DFT results

beta-gallium sesquioxide, Li_i-Li_Ga complex, charge 0, spin 1/2, on the Ga site with 4 O at a mean 1.84 Å, about C1 symmetry, nucleus: Li with 3 O at 1.79 to 1.95 Å, 1 Li at 2.24 Å and 1 Ga at 2.49 Å, part of the defect, 3.14 Å from the atom with the most spin by DFT-HSE06 (remark: a lower, rearranged state exists) → a_iso(⁷Li) -0.04 MHz, dipolar HFCC A_dip of ⁷Li (A∥ = A_iso + 2A_dip) 0.77 MHz, net spin within the atom's Voronoi cell 0.000 electrons
wurtzite gallium mononitride (P6_3mc, #186), Li_Ga-Al_Ga complex, charge 0, spin 1, about C1 symmetry, nucleus: Li with 4 N at 1.92 to 2.32 Å, part of the defect, 2.27 Å from the atom with the most spin by r2SCAN on HSE06 geometries → a_iso(⁷Li) -8.86 MHz, dipolar HFCC A_dip of ⁷Li (A∥ = A_iso + 2A_dip) -1.13 MHz, e²qQ/h for ⁷Li 0.40 MHz, net spin within the atom's Voronoi cell 0.044 electrons